DFT results

acid attack by aqueous H3O⁺ on the silicon nitride model cluster SiF3-N(SiH3)2 with hydrolysis of its Si–N bond, 2 further explicit waters, etchant at 1 mol/L, associative path | LC-ωPBE-D3(BJ)/SMD//B3LYP-D4 (remark: this method missed its lab check; in ωB97M-V/SMD it lies below a neighboring minimum, so is no barrier from that side) | G_rel of the 3rd TS (H transfer, T = 25 °C, zero at separated reactants) 29.8 kJ mol⁻¹